Computed values

ScCo2C (P6222)
functional: PBEsol
ΔH_f: -0.40 eV atom⁻¹

RuO4 (I-42m)
functional: rev-vdW-DF2
calculated bandgap: 2.23 eV

MoZnO3 (R3c)
functional: r2SCAN-L
electronic density of states near the Fermi level (within about 0.2 eV): 0.555 states/eV per atom

Au3MnTi4 (P4/mmm), lattice parameters set to Ti4MnCu3 values
functional: LDA
electronic density of states near the Fermi level (within about 0.2 eV): 1.003 states/eV per atom
largest single-site spin moment (m_max): 0.000 μ_B

IrCs4S4 (C2/m), +3% uniaxial deformation along [100]
functional: HSE06
remark: not the ground state
atomic volume: 36.6 Å^3/atom

CdSbTe2Cl (C2/m)
functional: HSE06
Debye temperature Θ_D from the average sound velocity: 149.5 K

Li6AsBi (P-6m2)
functional: LDA
elastic stiffness coefficient c33: 86.00 GPa
elastic stiffness coefficient c44: 17.89 GPa
Poisson's ratio (Hill): 0.185
polycrystalline longitudinal sound velocity: 4.196 km/s
S-wave velocity of the polycrystalline material: 2.608 km/s
Debye temperature Θ_D from the average sound velocity: 329.4 K

Hg3Be3SeTe5 (P3m1), -1% uniaxial deformation along [0001]
functional: PET-OMAD-S (machine-learned potential)
atomic volume: 26.9 Å^3/atom